Crystal & Case & Theory & Remark & Chemical shift of the O K absorption edge onset vs. the same atom with the defect absent [eV] & O K-edge absorption centroid shift relative to the same atom without the defect [eV] \\
\hline
amorphous InGaZnO4 & O atom (of a hydroxyl; neighbours Ga at 1.95 Å (which has 4 O), In at 2.24 Å (6 O), In at 2.57 Å (5 O); H at 0.969 Å; 0.97 Å from the defect) at interstitial H (charge +1; as a hydroxyl; nearest metals Ga at 2.5 Å, In at 2.6 Å, In at 2.8 Å, Zn at 2.8 Å and Ga at 2.8 Å) & LAK with a full core hole on r2SCAN geometries & such values missed their lab check; a learned potential made the glass & 2.24 & 0.81 \\